{"formula": "β-Si3N4", "sg": "P63/m", "case": "As on N's site, charge -3, spin 1/2, on the N site with 3 Si at a mean 1.74 Å, about C1 symmetry, nucleus: N with 3 Si at 1.70 to 1.82 Å, 4.11 Å from the atom with the most spin", "xc": "r2SCAN on HSE06 geometries", "remark": "this charge is never the stable one", "¹⁴N quadrupole coupling constant e²qQ/h [MHz]": -2.22, "atomic spin population (Voronoi partitioning) [electrons]": 0.052}
{"formula": "amorphous InGaZnO4 of low density (5.24 g/cm³)", "case": "96 O atoms, defect-free, quenched sample 3", "xc": "HSE06 on r2SCAN geometries", "remark": "such values missed their lab check; a learned potential made the glass", "all-site mean magnitude of C_Q (e²qQ/h) for ¹⁷O [MHz]": 4.20, "mean absolute ¹⁷O quadrupolar coupling constant C_Q over the 63 sites coordinated by 3 metal atoms [MHz]": 4.91, "mean absolute ¹⁷O quadrupolar coupling constant C_Q over the 32 sites coordinated by 4 metal atoms [MHz]": 2.77}